Simulation summary

formula, case, functional, average Bader charge of Ce [e], average Bader charge of Hf [e], average Bader charge of Zr [e], average Bader charge of O [e]
polar orthorhombic Hf0.5Zr0.5O2 (space group 29) with a cation-site Ce fraction of 12.5%, "film constrained in plane to the (111) net of the polar phase, biaxially strained by -2%, own lowest-energy orientation, alloy modeled by one Hf14Zr14Ce4O64 SQS", r2SCAN+rVV10, 2.41, 2.73, 2.69, -1.33